Q: What does GGA-PBE give for tetragonal Rb2NaLuCl6 (I4/m, tetragonal)?
A: The magnetic moment is 0.0 μB/atom.

Q: What does r²SCAN give for monoclinic RbPt4P (C2/m, monoclinic) (no spin)?
A: The density is 11.69 g/cm³, the cohesive energy is 4.81 eV/atom and the states at Fermi level is 0.412 per eV per atom.

Task: estimate the r²SCAN result for cubic CsAg (Fm-3m, cubic).
Answer: formation energy 0.2 eV/atom

Q: What does HSE give for SbCl5 (P63/mmc)?
A: The calculated least direct gap is 2.66 eV.

Q: What does r²SCAN give for monoclinic AgMg3InS5 (C2/m, monoclinic)?
A: The calculated least direct gap is 0.96 eV.

Task: estimate the HSE result for monoclinic RbAuI2 (P2/m, monoclinic).
Answer: calculated least direct gap 3.62 eV and density 4.32 g/cm³

Q: What does scattering in proportion to the density of states in r2SCAN with spin-orbit coupling give for rhombohedral Sb2Te2Se (R3m, rhombohedral) (temperature: 300)?
A: The Seebeck coefficient without doping at 300 K, with scattering in proportion to the density of states is -22 μV/K.

Task: estimate the GGA-PBE result for tetragonal YTOS (I4/mmm, tetragonal).
Answer: shear modulus 61 GPa and Young's modulus 159 GPa

Q: What does r2SCAN+rVV10 give for cubic Rb2ReI6 (Fm-3m, cubic)?
A: The volume is 40 Å³/atom.

Q: What does r²SCAN give for hexagonal ZrAuCd (P-62m, hexagonal)?
A: The density is 11.16 g/cm³, the cohesive energy is 3.82 eV/atom and the states at Fermi level is 0.40 per eV per atom.

Q: What does DD-r2SCANH with spin-orbit coupling give for orthorhombic CsKCdO2 (Pnma, orthorhombic)?
A: The excess of the least direct gap over the band gap by DD-r2SCANH is 0.06 eV.

Q: What does r²SCAN give for triclinic Pr2NiGaO6 (P-1, triclinic)?
A: The volume is 11 Å³/atom.